{"compound": "Si on Al's site with added H near the interface of amorphous Al2O3 on amorphous InGaZnO4", "system": "0.9 Å into the amorphous Al2O3 from interface 1", "method": "r²SCAN", "remark": "one site in one model; the passivant doesn't stay bonded at the defect; this method missed its lab check", "O-H bond length (charge state +2) [Å]": 0.976, "harmonic O-H stretch wavenumber (charge state +2) [cm-1]": 3536, "anharmonic O-H stretch wavenumber (charge state +2) [cm-1]": 3297, "harmonic O-D stretch wavenumber (charge state +2) [cm-1]": 2574, "anharmonic O-D stretch wavenumber (charge state +2) [cm-1]": 2448}
{"compound": "defect complex V_In + 2 H near the heterointerface of an amorphous HfO2 film on amorphous In2O3", "system": "0.8 angstroms inside the In2O3 (amorphous) from interface 1", "method": "r²SCAN", "remark": "one site in one model; this method missed its lab check", "O-H bond length (charge state +3) [Å]": 0.974, "harmonic O-H stretch wavenumber (charge state +3) [cm-1]": 3539, "anharmonic O-H stretch wavenumber (charge state +3) [cm-1]": 3297, "harmonic O-D stretch wavenumber (charge state +3) [cm-1]": 2577, "anharmonic O-D stretch wavenumber (charge state +3) [cm-1]": 2449}
{"compound": "C dangling bond (backed by three Si) with added OH near the interface of Al2O3 on 4H-SiC(0001)", "system": "interface 2 (Al2O3 on the carbon face, (000-1), of 4H-SiC), 1.0 Å into the 4H-SiC", "method": "r²SCAN", "remark": "one site in one model; involves a charge that breaks a bond of the interface's own; its depth differs with its charge; this method missed its lab check", "O-H bond length (charge state -2) [Å]": 0.973, "harmonic O-H stretch wavenumber (charge state -2) [cm-1]": 3566, "anharmonic O-H stretch wavenumber (charge state -2) [cm-1]": 3345, "harmonic O-D stretch wavenumber (charge state -2) [cm-1]": 2596, "anharmonic O-D stretch wavenumber (charge state -2) [cm-1]": 2479}
{"compound": "Mg on Ga's site with added H near the interface of amorphous Al2O3 on β-Ga2O3(-201)", "system": "β-Ga2O3, 2.2 Å from interface 1", "method": "r²SCAN", "remark": "one site in one model; its depth differs with its charge; this method missed its lab check", "O-H bond length (charge state 0) [Å]": 0.975, "harmonic O-H stretch wavenumber (charge state 0) [cm-1]": 3521, "anharmonic O-H stretch wavenumber (charge state 0) [cm-1]": 3283, "harmonic O-D stretch wavenumber (charge state 0) [cm-1]": 2563, "anharmonic O-D stretch wavenumber (charge state 0) [cm-1]": 2437}